Zr₅C₂N₃ in No. 12, at the lattice parameters of Ti₅C₂N₃
functional: r2SCAN
average DOS within approximately ±0.2 eV of the Fermi level: 0.212 states/eV per atom

Ni-Cu-Al compound NiCu₂Al₅ in No. 25, at the lattice parameters of NiAg₂Al₅
functional: PBEsol
average DOS within approximately ±0.2 eV of the Fermi level: 0.384 states/eV per atom